r²SCAN gives Sc3Zn4Ga2 (C2/m) a total magnetic moment per atom of 0.10 μB per atom. r²SCAN gives EuPdTeO6 (P312) an imaginary part of the dielectric constant due to interband transitions at 0.5 eV of 1.9, an imaginary part of the dielectric constant due to interband transitions at 0.75 eV of 4.1, an imaginary part of the dielectric constant due to interband transitions at 1 eV of 1.0, an imaginary part of the dielectric constant due to interband transitions at 1.25 eV of 1.4, an imaginary part of the dielectric constant due to interband transitions at 1.5 eV of 1.1 and an imaginary part of the dielectric constant due to interband transitions at 2 eV of 0.24.